First-principles data

- Σ3 (112)[1-10] symmetric tilt grain boundary in rock-salt TaC: r²SCAN smallest distance between two C atoms 2.33 Å, minimum C–Ta separation 2.08 Å, smallest distance between two Ta atoms 2.68 Å
- the (22-41) twin boundary in WC-type WC: r²SCAN smallest distance between two C atoms 2.46 Å, minimum C–W separation 2.02 Å, smallest distance between two W atoms 2.67 Å